Calculated properties

copper dialuminide (CuAl₂) [I4/mcm], randomly placed Zn atoms on Al sites, Al-site fraction 37%, overall site fraction 24.8/100 by DFT-PBEsol -> minimum interatomic distance r_min for Zn-Zn pairs 2.62 Å, minimum interatomic distance r_min for Zn-Cu pairs 2.52 Å, minimum interatomic distance r_min for Zn-Al pairs 2.63 Å, minimum interatomic distance r_min for Cu-Cu pairs 2.33 Å, minimum interatomic distance r_min for Cu-Al pairs 2.50 Å, minimum interatomic distance r_min for Al-Al pairs 2.68 Å